At the rev-vdW-DF2 level, CH3CCHC adsorbed on the Al-terminated Ni2Al3(10-11) surface shows a minimum bond length from adsorbed-species carbon to surface aluminum of 1.98 Å, a d_max(C-C) within the adsorbate of 1.50 Å and an intramolecular C–H bond length of the adsorbed species of 1.10 Å.